DFT results

According to r²SCAN+rVV10, CaSc4Sb5 in Immm, orthorhombic has an interband ε2 (0.5 eV) of 25, an interband ε2 (0.75 eV) of 14, an interband ε2 (1 eV) of 17, an interband ε2 (1.25 eV) of 17, an interband ε2 (1.5 eV) of 13 and an interband ε2 (2 eV) of 12.